First-principles data

formula  system  functional  remark  minimum bond distance r_min(Zr–N) [Å]  distance from Zr to its farthest bonded N neighbor [Å]  shortest Zr(adsorbate)–O(surface) bond length [Å]  longest Zr–O(surf) bond length [Å]  height above the topmost non-hydrogen atom of the adsorbate-free surface [Å]
hydroxylated hexagonal La2O3(0001) (10.0 OH/nm²)  Zr atom (in C6H18N3Zr; bonded to 3 N, and to 3 O of the surface) of the adsorbed product of the step O-H* + Zr(NMe2)4 → O-Zr(NMe2)3* + HNMe2, coverage 0.83 per nm²  r²SCAN+rVV10  one of several forms of this termination; the surface is metastable, as it has a lower form; the product may have lower forms  2.11  2.20  2.00  2.46  1.3